* Ti5Mo in P-1: SevenNet-l3i5 (machine-learned potential) volume 17 Å³ per atom